Crystal	Symmetry	Theory	Remark	Formation energy [eV/atom]
WCrO<sub>6</sub>	P4/mmm, no. 123	DFT (PBEsol)	-	-1.70
Ti<sub>4</sub>V<sub>2</sub>CN	P-3m1, no. 164	r2SCAN+rVV10	doubtful: it includes the strain energy of another functional's geometry	-0.68
Mg2HfZrO6	I4/m	SevenNet-0 (machine-learned potential)	-	-2.80
Cu<sub>2</sub>HgBr<sub>4</sub>	I-42m, no. 121	r2SCAN meta-GGA	-	-0.54
AuFeV<sub>2</sub>O<sub>8</sub>	P2<sub>1</sub>/m, no. 11	PBE+U	-	-1.67
Pb2HfZrO6	Fm-3m	DFT (PBE)	doubtful: it includes the strain energy of another functional's geometry	-2.51
In<sub>2</sub>PdSn	P3m1, no. 156	SevenNet-l3i5 (machine-learned potential)	-	-0.19
InAlN2	Cm	DFT (PBEsol)	doubtful: it includes the strain energy of another functional's geometry	-0.70
MgZn<sub>2</sub>O<sub>3</sub>	I-4m2, no. 119	DFT (PBE)	doubtful: it includes the strain energy of another functional's geometry	-1.80
Fe<sub>2</sub>Co<sub>2</sub>Ni	R3m, no. 160	r2SCAN meta-GGA	-	0.02
AgZnH2	P4/mmm	PET-OMAD-S (machine-learned potential)	-	0.47
Sb<sub>4</sub>SSe<sub>3</sub>I<sub>4</sub>	Pm, no. 6	PBEsol+D3(BJ)	doubtful: it includes the strain energy of another functional's geometry	-0.60
CeFeIrP<sub>2</sub>	I-4m2, no. 119	PET-OMat-S (machine-learned potential)	-	-0.95
Ni<sub>2</sub>Bi<sub>3</sub>	P-3m1, no. 164	AM05	doubtful: it includes the strain energy of another functional's geometry	0.15
cubic Ba<sub>2</sub>BiTaO<sub>6</sub>	-	MACE-MPA-0+D3(BJ) (machine-learned potential)	-	-2.76
Mo<sub>2</sub>SSe<sub>2</sub>Te	P3m1, no. 156	r2SCAN+D3(BJ)	-	-0.68
FeCo<sub>2</sub>S<sub>4</sub>	C2/m, no. 12	DFT (PBE)	-	-0.41
YInAlN3	P21	MACE-MPA-0 (machine-learned potential)	-	-0.98
hexagonal Cs2SnPCl	P-6m2	revTPSS	doubtful: it includes the strain energy of another functional's geometry	-0.77
WS<sub>3</sub>	P4/ncc, no. 130	DFT (PBEsol)	-	-0.33
CuFeBr<sub>4</sub>	Cmmm, no. 65	DFT (PBEsol)	-	-0.50
Na6CTe	R-3m	DFT (PBE)	doubtful: it includes the strain energy of another functional's geometry	0.20
NaCu<sub>2</sub>Br<sub>3</sub>	Cmcm, no. 63	r2SCAN meta-GGA	-	-0.86
ZrTiSi<sub>2</sub>	P2<sub>1</sub>/m, no. 11	PET-OMat-S (machine-learned potential)	-	-0.83
α-NaCoO<sub>2</sub>	-	DFT (PBE)	-	-1.29
Ni<sub>3</sub>Fe	Fm-3m, no. 225	PET-OMat-S (machine-learned potential)	-	0.04
Cd<sub>3</sub>SiS	P3m1, no. 156	r2SCAN meta-GGA	-	0.06
FeCrGaO<sub>4</sub>	Imma, no. 74	PBE+U	-	-2.12
BaAgNiP<sub>2</sub>	I-4m2, no. 119	DFT (PBE)	doubtful: it includes the strain energy of another functional's geometry	-0.45
TaHfN<sub>2</sub>	Imm2, no. 44	DFT (PBE)	-	-1.23
GaAlN<sub>2</sub>	Cm, no. 8	DFT (PBEsol)	-	-1.07
CaSr<sub>3</sub>O<sub>8</sub>	R-3, no. 148	DFT-LDA	-	-2.22